First-principles data

DFT-r2SCAN run on largely disordered BeSr deposited on a-Al2O3, with 7 O/nm² at the interface (remark: a learned potential made the glass) finished: vacuum WF of the gate electrode with the dielectric removed = 2.868 eV
DFT-r2SCAN run on crystalline Ta3TiN4 deposited on a-HfO2 (remark: a learned potential made the glass) finished: vacuum WF of the gate electrode with the dielectric removed = 5.107 eV, work of separation with slabs frozen at the interface geometry = 1.025 J m⁻²
DFT-r2SCAN run on crystalline Pt3Cu on amorphous Al2O3 with 2 O/nm² between them (remark: a learned potential made the glass) finished: vacuum WF of the gate electrode with the dielectric removed = 6.099 eV, work of separation with slabs frozen at the interface geometry = 1.683 J m⁻²
DFT-r2SCAN run on crystalline Pd deposited on a-HfO2, with 7 O/nm² at the interface (remark: a learned potential made the glass) finished: vacuum WF of the gate electrode with the dielectric removed = 6.337 eV, work of separation with slabs frozen at the interface geometry = 1.551 J m⁻²
DFT-r2SCAN run on crystalline Ta3Pd deposited on a-ZrO2 (remark: a learned potential made the glass) finished: vacuum WF of the gate electrode with the dielectric removed = 4.406 eV, work of separation with slabs frozen at the interface geometry = 3.570 J m⁻²
DFT-r2SCAN run on Ru3Ag on amorphous Al2O3 (remark: a learned potential made the glass) finished: vacuum WF of the gate electrode with the dielectric removed = 4.191 eV, work of separation with slabs frozen at the interface geometry = 0.963 J m⁻²
DFT-r2SCAN run on crystalline Ti3AlN4 on amorphous Al2O3 with 2 O/nm² between them (remark: a learned potential made the glass) finished: vacuum WF of the gate electrode with the dielectric removed = 4.584 eV, work of separation with slabs frozen at the interface geometry = 3.143 J m⁻²
DFT-r2SCAN run on largely disordered CdNi on amorphous Al2O3 with 2 O/nm² between them (remark: a learned potential made the glass) finished: vacuum WF of the gate electrode with the dielectric removed = 4.596 eV, work of separation with slabs frozen at the interface geometry = 1.712 J m⁻²
DFT-r2SCAN run on crystalline Ta3ZrN4 deposited on a-ZrO2, with 7 O/nm² at the interface (remark: a learned potential made the glass) finished: vacuum WF of the gate electrode with the dielectric removed = 5.510 eV
DFT-r2SCAN run on largely disordered MgNb deposited on a-ZrO2, with 7 O/nm² at the interface (remark: a learned potential made the glass) finished: vacuum WF of the gate electrode with the dielectric removed = 3.726 eV
DFT-r2SCAN run on largely disordered Ni3Hf on amorphous ZrO2 with 7 O/nm² between them (remark: a learned potential made the glass) finished: vacuum WF of the gate electrode with the dielectric removed = 4.674 eV
DFT-r2SCAN run on crystalline Mo3AlC4 on amorphous ZrO2 with 7 O/nm² between them (remark: a learned potential made the glass) finished: vacuum WF of the gate electrode with the dielectric removed = 5.398 eV
DFT-r2SCAN run on crystalline NbTaC2 on amorphous ZrO2 with 2 O/nm² between them (remark: a learned potential made the glass) finished: vacuum WF of the gate electrode with the dielectric removed = 5.452 eV, work of separation with slabs frozen at the interface geometry = 3.945 J m⁻²
DFT-r2SCAN run on largely disordered Al3Ir deposited on a-HfO2, with 7 O/nm² at the interface (remark: a learned potential made the glass) finished: vacuum WF of the gate electrode with the dielectric removed = 4.604 eV
DFT-r2SCAN run on crystalline HfW on amorphous Al2O3 (remark: a learned potential made the glass) finished: vacuum WF of the gate electrode with the dielectric removed = 4.148 eV, work of separation with slabs frozen at the interface geometry = 3.620 J m⁻²
DFT-r2SCAN run on crystalline Pt3Ni deposited on a-Al2O3, with 2 O/nm² at the interface (remark: a learned potential made the glass) finished: vacuum WF of the gate electrode with the dielectric removed = 5.926 eV, work of separation with slabs frozen at the interface geometry = 1.535 J m⁻²
DFT-r2SCAN run on Tc deposited on a-ZrO2 (remark: a learned potential made the glass) finished: vacuum WF of the gate electrode with the dielectric removed = 4.254 eV, work of separation with slabs frozen at the interface geometry = 2.843 J m⁻²
DFT-r2SCAN run on crystalline Mo3ZrC4 deposited on a-ZrO2, with 4.5 O/nm² at the interface (remark: a learned potential made the glass) finished: vacuum WF of the gate electrode with the dielectric removed = 5.233 eV
DFT-r2SCAN run on Rh3Pd deposited on a-Al2O3 (remark: a learned potential made the glass) finished: vacuum WF of the gate electrode with the dielectric removed = 4.759 eV, work of separation with slabs frozen at the interface geometry = 1.085 J m⁻²
DFT-r2SCAN run on largely disordered CaRh on amorphous HfO2 with 7 O/nm² between them (remark: a learned potential made the glass) finished: vacuum WF of the gate electrode with the dielectric removed = 3.075 eV
DFT-r2SCAN run on largely disordered Ca3Au on amorphous HfO2 with 7 O/nm² between them (remark: a learned potential made the glass) finished: vacuum WF of the gate electrode with the dielectric removed = 3.086 eV
DFT-r2SCAN run on crystalline NbTaC2 deposited on a-Al2O3, with 7 O/nm² at the interface (remark: a learned potential made the glass) finished: vacuum WF of the gate electrode with the dielectric removed = 5.039 eV
DFT-r2SCAN run on NbSr deposited on a-ZrO2 (remark: a learned potential made the glass) finished: vacuum WF of the gate electrode with the dielectric removed = 2.789 eV, work of separation with slabs frozen at the interface geometry = 3.141 J m⁻²
DFT-r2SCAN run on largely disordered BeTa deposited on a-Al2O3, with 7 O/nm² at the interface (remark: a learned potential made the glass) finished: vacuum WF of the gate electrode with the dielectric removed = 4.225 eV
DFT-r2SCAN run on Be3Ta deposited on a-HfO2 (remark: a learned potential made the glass) finished: vacuum WF of the gate electrode with the dielectric removed = 4.086 eV, work of separation with slabs frozen at the interface geometry = 3.327 J m⁻²
DFT-r2SCAN run on crystalline HfZr on amorphous ZrO2 with 4.5 O/nm² between them (remark: a learned potential made the glass) finished: vacuum WF of the gate electrode with the dielectric removed = 3.829 eV, work of separation with slabs frozen at the interface geometry = 3.767 J m⁻²
DFT-r2SCAN run on crystalline Zr3HfC4 deposited on a-HfO2, with 4.5 O/nm² at the interface (remark: a learned potential made the glass) finished: vacuum WF of the gate electrode with the dielectric removed = 4.588 eV
DFT-r2SCAN run on crystalline Mo on amorphous HfSiO4 (remark: a learned potential made the glass) finished: vacuum WF of the gate electrode with the dielectric removed = 4.604 eV, work of separation with slabs frozen at the interface geometry = 1.367 J m⁻²
DFT-r2SCAN run on crystalline Ru3Al on amorphous HfO2 with 7 O/nm² between them (remark: a learned potential made the glass) finished: vacuum WF of the gate electrode with the dielectric removed = 5.460 eV, work of separation with slabs frozen at the interface geometry = 2.742 J m⁻²
DFT-r2SCAN run on largely disordered Mo3Ca deposited on a-Al2O3, with 7 O/nm² at the interface (remark: a learned potential made the glass) finished: vacuum WF of the gate electrode with the dielectric removed = 3.088 eV
DFT-r2SCAN run on crystalline Rh3Mo deposited on a-Al2O3, with 2 O/nm² at the interface (remark: a learned potential made the glass) finished: vacuum WF of the gate electrode with the dielectric removed = 5.425 eV, work of separation with slabs frozen at the interface geometry = 1.969 J m⁻²
DFT-r2SCAN run on crystalline Zr3Mg deposited on a-Al2O3 (remark: a learned potential made the glass) finished: vacuum WF of the gate electrode with the dielectric removed = 3.854 eV, work of separation with slabs frozen at the interface geometry = 3.407 J m⁻²